polar orthorhombic (Pca21) HfO2 with Ca on 6.25% of the cation sites and compensating vacancies on 3.12% of the O sites, (001) film at -2% biaxial strain, one quasi-random Hf30Ca2O62 cell, uniform polarization reversal with the polar and spacer layers swapping roles
functional: r2SCAN meta-GGA
remark: the same calculation in r2SCAN+rVV10 missed its lab check; real films switch at far lower fields
theoretical intrinsic coercivity from the steepest slope of the polarization-reversal path, forward: 12.1 MV/cm
intrinsic coercive field for backward switching, from the steepest slope of the energy path: 6.0 MV/cm

InGaZnO$_{4}$ (IGZO) (P2/m), N-for-O substitution complexed with a W-for-In substitution, Ga and Zn ordered in rows, charge +1, spin 1/2, on the In site with 6 O at a mean 2.19 Å and the O site with 1 Ga and 3 In at a mean 2.15 Å, about Cs symmetry, nucleus: Zn with 4 O at 1.96 to 2.02 Å, 3.64 Å from the atom with the most spin, mean of 2 alike
functional: HSE06 hybrid DFT
remark: sensitive to the k-mesh; the isotropic part lacks core polarization
⁶⁷Zn isotropic hyperfine interaction A$_{iso}$: 3.62 MHz
axial hyperfine parameter b(⁶⁷Zn) (where A∥ = a + 2b): 0.26 MHz

GaN (gallium nitride), S-for-N substitution complexed with a vacancy on the N sublattice, charge 0, Cs symmetry, local vibrational mode: the highest of 3, mainly a stretch of Ga-S, in a phonon gap
functional: r2SCAN meta-GGA
remark: its lab check passed, but had no case like this; the structure may be metastable in r2SCAN
ω$_{harm}$: 384 cm-1
harmonic frequency with ³⁴S substituted for the defect's ³²S: 375 cm-1

CuAu-I ordered In$_{0.5}$Ga$_{0.5}$As, Ag-for-Ga substitution, atomically ordered alloy, global-minimum geometry for each charge state q
functional: HSE06 hybrid DFT
remark: the spin is unsure; it may have changed its form; not checked against measurements
transition level above the valence band top at -1% strain under uniaxial stress along [100] of the tetragonal cell, 0/-1: 0.089 eV